First-principles data

Calculations on an In atom (with a share of the trapped electrons; neighbours O at 2.16, 2.18, 2.22 and 2.26 Å; nearest metal In at 2.80 Å; 3.87 Å from the defect) at interstitial H (charge -1; as a hydroxyl; nearest metals In at 2.6 Å, In at 2.7 Å, Zn at 2.8 Å, Ga at 2.8 Å and Zn at 3.2 Å) in non-crystalline In–Ga–Zn oxide with [In]:[Ga]:[Zn] = 2:1:1 with LAK ΔSCF on r2SCAN geometries (remark: not checked against measurements; a learned potential made the glass; it may ionize in a larger cell; metals trap two of the electrons, and in HSE06 such forms are almost never as stable as charge +1; without the cell's charged background, about 0.2 eV higher per unit of positive charge) yield a core-level In 3d binding-energy shift (relative to its element's mean in the defect-free film) of -0.74 eV.
With ωB97X-D3(BJ), we obtain for TiCl4 + Al(N(CH3)2)3 → Ti(N(CH3)2)Cl3 + Al(N(CH3)2)2Cl (ligand exchange, gas phase) a reaction entropy at 298 K and 1 bar of 36.9 J/(mol K) and a zero-point contribution to the reaction enthalpy of 0.5 kJ/mol.
Calculations on a Zn atom (bonded to 4 O at 1.89 to 1.98 Å) in amorphous In-Zn oxide (In:Zn = 1:1) (defect-free, quenched sample 2) with r2SCAN with semicore states (remark: such values missed their lab check; a learned potential made the glass) yield a quadrupole coupling C_Q of ⁶⁷Zn of -16.2 MHz.
Calculations on an O atom (neighbours Ga at 1.82 Å (which has 4 O), Zn at 2.03 Å (3 O), In at 2.12 Å (5 O); 3.04 Å from the defect) at an O vacancy (charge +1; the missing O was bonded to 1 Ga and 2 Zn; nearest metals Ga at 1.5 Å, Zn at 1.8 Å, Zn at 2.1 Å, Zn at 3.4 Å and Ga at 3.6 Å) in low-density amorphous InGaZnO4 (5.24 g/cm³) with LAK on r2SCAN geometries (remark: not checked against measurements; a learned potential made the glass; this form is never the stable one in HSE06) yield an isotropic ¹⁷O hyperfine coupling of -84.0 MHz, a principal ¹⁷O hyperfine value (smallest in size) of -73.0 MHz, a principal ¹⁷O hyperfine value (middle in size) of -74.0 MHz and a principal ¹⁷O hyperfine value (largest in size) of -105 MHz.
Calculations on a chlorine dopant on a nitrogen site in rock-salt titanium(III) nitride with r2SCAN (remark: not checked against measurements) yield an isotropic principal value of the elastic dipole (positive if it expands the crystal) of 22.1 eV.
With r2SCAN+rVV10, we obtain for the band of the twist of SiH2 bonded to I and O (one mode per cell) at the reacting site after the step O-H* + SiH2I2 → O-SiH2I* + HI on a-SiO2 (4.1 OH/nm²) (1.5 nm² per periodic cell) (remark: not checked against measurements; one small patch, and a learned potential made the glass; the product may have lower forms) an infrared intensity (per cell, field normal to the surface) of 17 km/mol.
Calculations on gaseous Te(OH)2⁻ (doublet, anion of: dihydroxotellurium) with ωB97X-D3(BJ) yield a zero-point energy of 0.672 eV, a lowest harmonic wavenumber of 69 cm-1 and a highest harmonic wavenumber of 3873 cm-1.
With r2SCAN+rVV10, we obtain for an inhibitor layer of pyridine (bound by pyridine → pyridine*) on amorphous HfO2 surface with an OH density of 6.7 nm⁻² (surface cell area 1.19 nm², 0.8 molecules nm⁻²) (remark: one patch of a glass that a learned potential made; this layer may not form) a mean length of the N-Hf bonds to the surface of 2.51 Å, a mean Bader charge of a molecule's largest adsorbed fragment of 0.04 e and a change in the cell's dipole moment from the uninhibited surface (positive if its positive end points outward) of 0.27 e Å.
Calculations on a titanium dopant on an aluminum site in zinc-blende aluminium arsenide (space group F-43m, No. 216) (net charge +1 per defect, number density 1 x 10^20/cm^3, scattering by free charge carriers excluded) with PBEsol (partly with r2SCAN force constants) + T-matrix and Boltzmann transport (remark: the same calculation in r2SCAN missed its lab check on dopants that give free carriers; the defect's scattering is probably a little low) yield a lattice thermal conductivity at 200 K of 46.6 W/(m K), a lattice thermal conductivity at 400 K of 26.8 W/(m K) and a lattice thermal conductivity at 600 K of 18.8 W/(m K).
With r2SCAN+rVV10, we obtain for a regular Al-O bond near the interface of orthorhombic Hf0.5Zr0.5O2(100) on amorphous Al2O3 (1.1 Å into the amorphous Al2O3 from interface 1, total charge 0, reaction: Al-O + H2 → Al-H + H-O) (remark: one path at one site in one model; an end point may not be fully relaxed; not checked against measurements) an energy of the initial state relative to the neutral site alone and H2 in the gas of 1.77 eV, an energy of the transition state relative to the neutral site alone and H2 in the gas of 2.49 eV and an energy of the final state relative to the neutral site alone and H2 in the gas of 2.11 eV.
With r2SCAN+rVV10, we obtain for GaN, layered hexagonal, buckling suppressed by constraint, cation-site dopants Zn (25%) and Si (25%) (fully relaxed, single Ga24Zn12Si12N48 SQS) a mean Bader charge of Ga of 1.70 e, a mean Bader charge of Zn of 1.15 e, a mean Bader charge of Si of 3.12 e and a mean Bader charge of N of -1.92 e.
Calculations on Zn(C2H5)_ads + WCl5_ads → Zn(C2H5)Cl_ads + WCl4_ads over W(110) with harmonic transition-state theory on r2SCAN+rVV10//rev-vdW-DF2 (remark: the same calculation in rev-vdW-DF2 missed its lab check on barriers; close to its periodic image, so may depend on the cell's size; only an estimate, as no saddle converged; a reactant or product has no intact minimum) yield a log10 of the forward rate constant in s⁻¹ (200 °C, per site at unit coverages) of 6.2, a log10 of the forward rate constant in s⁻¹ (300 °C, per site at unit coverages) of 7.2 and a log10 of the forward rate constant in s⁻¹ (400 °C, per site at unit coverages) of 7.9.
Calculations on gaseous WOBr3⁻ (triplet, anion of: tribromooxotungsten) with ωB97X-D3(BJ) yield a zero-point energy of 0.138 eV, a lowest harmonic wavenumber of 28 cm-1 and a highest harmonic wavenumber of 1010 cm-1.
With HISS, we obtain for one added water molecule (whole or as two hydroxyls) in amorphous In-Ga-Zn oxide (In:Ga:Zn = 5:1:6) (at a site beside a void where it rests at charge 0 as two hydroxyls, with O bonded to In at 2.18 Å, In at 2.29 Å, In at 2.34 Å, and O bonded to Zn at 1.98 Å, In at 2.18 Å, Fermi level at the conduction band minimum, against water vapour) (remark: a learned potential made the glass; not checked against measurements, and a related check on crystals missed; without dispersion; one site in one model; includes a lasting rearrangement of the glass) a formation energy (charge 0) of -0.88 eV.
Calculations on the third transition state in the aqueous cleavage of the Si-Si bond of SiH2(OH)-SiH2SiH3 (a cluster model of silicon) by HF2⁻ (3 further explicit waters, etchant at 1 mol/L, associative path; at this point: 2 H transfers) with B3LYP-D4/C-PCM yield a Si-Si distance (bond to the leaving group) of 4.414 Å and a magnitude of the imaginary frequency of 787 cm-1.
Calculations on a Ga atom (bonded to 4 O; 2.80 Å from the defect) at interstitial H (charge +1; as a hydroxyl; nearest metals In at 2.7 Å, Ga at 2.7 Å, In at 2.7 Å, Ga at 2.8 Å and In at 2.9 Å) in a-InGaO (In:Ga = 1:1) with r2SCAN (remark: not checked against measurements; a learned potential made the glass; includes a lasting rearrangement of the glass; without the cell's charged background, about 0.2 eV higher per unit of positive charge; with the core hole its sign may differ) yield an initial-state Ga 1s binding-energy shift (relative to its element's mean in the defect-free film) of 0.35 eV and an initial-state Ga 1s binding-energy shift (relative to the same atom without the defect) of 0.15 eV.
With rev-vdW-DF2//PBE0-D3(BJ), we obtain for the gas-phase reaction AlH2(Me-amd) → AlH2(CH3NC(CH3)NCH2) + H (Me-amd: N,N'-dimethylacetamidinate) (remark: not checked against measurements) a reaction enthalpy at 298 K of 351.4 kJ/mol.
Calculations on an S atom (bonded to 3 Ir of the surface) of adsorbed atomic S on bare Ir(111) (coverage 0.98 per nm²) with r2SCAN ΔSCF on r2SCAN+rVV10 geometries (remark: not checked against measurements) yield a core-level S 2p3/2 binding-energy shift (relative to S bonded to 2 H in gaseous H2S, after adding the adsorbate-free surface's work function) of -2.64 eV, an initial-state part of the S 2p3/2 shift (relative to S bonded to 2 H in gaseous H2S, after adding the adsorbate-free surface's work function) of 2.02 eV and a final-state (screening) part of the S 2p3/2 shift (relative to S bonded to 2 H in gaseous H2S, after adding the adsorbate-free surface's work function) of -4.66 eV.
Calculations on the gas-phase abstraction WBr5 + SiH3 → WBr4 + SiH3Br with ωB97X-D3(BJ) yield a W-Br distance (reacting bond in the first reactant) of 2.39 Å, a W-Br Mayer bond order (reacting bond in the first reactant) of 1.20 and a Hirshfeld charge on the W in the first reactant of 0.39 e.
Calculations on silver incorporated at one Al lattice site 5.8 Å beneath the RuAl(100) surface (Al-terminated) with rev-vdW-DF2 (remark: this method missed its lab check on pure metals) yield a substitution energy (Ag taken from solid Ag, Al returned to solid Al) of 3.37 eV.
Calculations on the La_Hf point defect in Pca21-HfO2, located at the 90° domain wall (head-to-tail configuration, wall plane (011)) ((a,c,b) twin with b↔c, q = -1 defect at (0.5, 0.5, 0) in nonpolar parent cell coordinates, DW area 74 Å² per defect) with PBEsol on r2SCAN+rVV10 geometries (remark: not checked against measurements; the two domains differ here, though by symmetry they shouldn't; the periodic cell distorts the wall's potential step; uncorrected for its images' field, which can attract the wall) yield a size of its energy difference between the two domains of 0.067 eV.
With r2SCAN+rVV10, we obtain for the reaction SiH3CH3(g) + H* → SiH2CH3* + H2(g) (exchange with a surface group; the two bonds swap partners) at a surface Si atom on H-covered Si(001)-2×1 (2.36 nm² cell) (remark: its k-points omit Γ, so the gap may be too wide) a highest occupied level of the slab (before the step, relative to vacuum) of -5.38 eV, a lowest unoccupied level of the slab (before the step, relative to vacuum) of -3.40 eV and a highest occupied level of the slab (after the step, with any gaseous product gone, relative to vacuum) of -5.31 eV.
Calculations on the gas-phase reaction Rh(MeCp)(CO)2 → Rh(CO)2 + MeCp with a collision-limit estimate on ωB97M(2)//PBE0-D3(BJ) (remark: not checked against measurements; far from the other functionals) yield a log10 of an upper bound on the high-pressure rate constant in s⁻¹ (200 °C) of -24.2, a log10 of an upper bound on the high-pressure rate constant in s⁻¹ (300 °C) of -16.3 and a log10 of an upper bound on the high-pressure rate constant in s⁻¹ (400 °C) of -10.8.
Calculations on the gas-phase dissociative electron attachment e⁻ + HfCl2(OMe) → HfCl2 + OCH3⁻ with CCSD(T)//ωB97X-D3(BJ) (remark: not checked against measurements; spin-contaminated) yield a thermochemical threshold energy at 0 K of 3.73 eV.
With r2SCAN+rVV10, we obtain for the band of the torsion of CH3 bonded to N (mixed with the torsion of CH3 bonded to C; 2 modes per cell) at the reacting site after the step N-H* + Hf(NEtMe)4 → N-Hf(NEtMe)3* + HNEtMe on β-Si3N4(0001) covered with NH2 (6.0 nm⁻²) and NH (6.0 nm⁻²) (1.5 nm² per periodic cell) (remark: not checked against measurements; the product may have lower forms; less sure, as it couples to atoms that were held) an infrared intensity (per cell, field normal to the surface) of 6.0 km/mol.
Calculations on substitutional Ru on the Pt site in freestanding 1T-PtS2 monolayer with HSE06 (remark: a charge is only barely stable; such values missed their lab check) yield a transition level above valence band (+1/0) of 0.07 eV, a transition level below conduction band (+1/0) of 2.61 eV and a transition level relative to the vacuum level (+1/0) of -6.94 eV.
Calculations on the gas-phase reaction GaMe → Ga + Me with CCSD(T)//PBE0-D3(BJ) (remark: not checked against measurements) yield a bond dissociation enthalpy at 298 K of 259.7 kJ/mol.
Calculations on the gas-phase dissociative ionization e⁻ + CF3CH2CH3 → CH3CH2CF2 + F⁺ + 2 e⁻ (parent molecule: 1,1,1-trifluoropropane) with B2GP-PLYP-D3(BJ)//ωB97X-D3(BJ) (remark: this method's mean absolute error is over its lab check's limit) yield a thermochemical threshold energy at 0 K of 22.71 eV.
With transition-state theory on rev-vdW-DF2//r2SCAN+rVV10, we obtain for Mo(CO)6 adsorbed on a full inhibitor layer of hexafluoroacetylacetone (enol) (bound by Hhfac + OH* → C5HO2F6* + H2O; 2.7 per nm²) on amorphous Al2O3 with 7.2 OH per nm² (1.11 nm² cell, gas at 10 Pa) (remark: not checked against measurements; one patch of a glass that a learned potential made; the slab has a lower form; with estimated vibrations) a log10 of the equilibrium fractional coverage by the intact molecule, ignoring reactions (250 °C) of -9.4.
With r2SCAN, we obtain for polar orthorhombic (Pca21) ZrO2 with Sn on 3.12% of the cation sites (stress-free, one quasi-random Zr31SnO64 cell) (remark: not checked against measurements) a lattice constant a of 5.290 Å, a lattice constant b of 5.070 Å and a lattice constant c of 5.098 Å.
With PBE0-D3(BJ)//ωB97X-D3(BJ), we obtain for the gas-phase dissociation Si(nPr)Cl2 → SiCl2 + nPr (remark: not checked against measurements) a bond dissociation energy at 0 K of 2.03 eV.
Calculations on the gas-phase dissociative ionization e⁻ + SiCl2(OSiMe3) → SiCl2⁺ + OSiMe3 + 2 e⁻ with B2GP-PLYP-D3(BJ)//ωB97X-D3(BJ) (remark: not checked against measurements) yield a thermochemical threshold energy at 0 K of 13.52 eV.